When rhombohedral TlInGeCl₃I₃ (R3m, no. 160) (-1% (0001) biaxial strain) is calculated with rev-vdW-DF2, the ΔE vs. the undeformed cell is 0.973 meV per atom and the half-trace of the in-plane stress tensor (compression negative) is -0.367 GPa.